Simulation summary

Calculations on the silver cadmium indium sulfide AgCdInS3 (space group Cm) with TPSSh yield a calculated band gap E_g of 1.04 eV. With r2SCAN, we obtain for Ni4Si (space group Cmmm) a calculated band gap E_g of 0.00 eV. Calculations on intermetallic TiMnCo4Sn2 (space group P4/nmm) (superlattice with a 2 + 2 repeat) with SOGGA yield a calculated band gap E_g of 0.00 eV. With PBEsol, we obtain for intermetallic TaTiW2 (space group Pmma) (superlattice with a 2 + 2 repeat) a calculated band gap E_g of 0.00 eV. Calculations on C1 Ga1 La1 Sc1 Y1 (space group Pmmm) (superlattice with a 3 + 3 repeat) with r2SCAN yield a calculated band gap E_g of 0.00 eV. Calculations on the lanthanum scandium arsenide LaSc3As4 (space group Cmmm) with r2SCAN yield a calculated band gap E_g of 0.00 eV. Calculations on GeSc2S2Te2 (space group Imm2) with HSEsol yield a calculated band gap E_g of 0.29 eV. With revPBE0, we obtain for Re2AlGaSi2 (space group P21/m) (2 + 2 superlattice) a calculated band gap E_g of 1.63 eV. With GAM, we obtain for Cu1 Ga1 Hg2 S2 Se2 (space group Fmm2) (superlattice with a 1 + 1 repeat) (remark: doubtful: the gap is so narrow that the bands may be crossed or inverted) a calculated band gap E_g of 0.02 eV. With HSE06, we obtain for Hf2Fe2Ir2AlGa (space group P-4m2) (1 + 1 superlattice) a calculated band gap E_g of 1.32 eV. With WC, we obtain for the tantalum molybdenum ruthenium silicide TaMoRu2Si2 (space group Pmm2) (superlattice with a 1 + 1 repeat) a calculated band gap E_g of 0.00 eV. With SG4, we obtain for intermetallic Nb6TlIn (space group Pm-3) (superlattice with a 1 + 1 repeat) a calculated band gap E_g of 0.00 eV. With DD-RSH-CAM, we obtain for SrSbO2Br (space group P21/m) a calculated band gap E_g of 5.32 eV. With HSE06, we obtain for La1 N1 Ni1 Si1 (space group P4/nmm) a calculated band gap E_g of 0.00 eV. With HSE06, we obtain for the molybdenum ruthenium platinum silicide Mo2RuPtSi2 (space group P2_1/c) (superlattice with a 2 + 2 repeat) a calculated band gap E_g of 0.00 eV. Calculations on Ge1 Hf2 Ru2 Si1 (space group P-6m2) (superlattice with a 2 + 2 repeat) with AM05 yield a calculated band gap E_g of 0.00 eV. Calculations on Au1 Cs1 Hg1 Se1 Te1 (space group Pmma) (superlattice with a 2 + 2 repeat) with r2SCAN yield a calculated band gap E_g of 1.31 eV. With HSE06+D3(BJ), we obtain for ordered Hf0.5Ti0.5Br3 (space group P-31m) (remark: doubtful) a calculated band gap E_g of 1.36 eV. With HSE06, we obtain for Mg4Ta2Pd3Pt3 (space group P4/mmm) (1 + 1 superlattice) a calculated band gap E_g of 0.00 eV. With LDA, we obtain for intermetallic Pd4NiCu3 (space group P4/mmm) a calculated band gap E_g of 0.00 eV. Calculations on the lanthanum scandium zirconium phosphide LaScZr2P4 (space group P2/m) (superlattice with a 1 + 1 repeat) with LDA yield a calculated band gap E_g of 0.00 eV. With LDA, we obtain for Ba1 Ca1 Cu1 Li1 O4 (space group Pmmm) (superlattice with a 1 + 1 repeat) a calculated band gap E_g of 0.29 eV. Calculations on Mg1 N3 P1 Zn1 (space group Cm) (superlattice with a 1 + 1 repeat) with r2SCANh yield a calculated band gap E_g of 4.14 eV. With HSE06, we obtain for C2 Cu2 N2 S1 Se1 (space group Pm) (superlattice with a 1 + 1 repeat) a calculated band gap E_g of 3.27 eV.